Simulation summary

PBEsol on HSE06 geometries gives interstitial O in bixbyite In2O3 (Ia-3) (charge +1, spin 1/2, about C1 symmetry, nucleus: In with 6 O at 2.13 to 2.25 Å, 4.85 Å from the atom with the most spin) (remark: the isotropic part lacks core polarization) an isotropic ¹¹⁵In hyperfine coupling a of -7.20 MHz and an axial ¹¹⁵In hyperfine coupling b (A∥ = a + 2b) of 0.92 MHz.

PBEsol on HSE06 geometries gives interstitial N in InGaZnO4 (P2/m) (Ga and Zn ordered in rows, charge +2, spin 1/2, about Cs symmetry, nucleus: In with 6 O at 2.10 to 2.39 Å, 3.07 Å from the atom with the most spin, mean of 2 alike) (remark: the isotropic part lacks core polarization) an isotropic ¹¹⁵In hyperfine coupling a of 88.8 MHz and an axial ¹¹⁵In hyperfine coupling b (A∥ = a + 2b) of 4.25 MHz.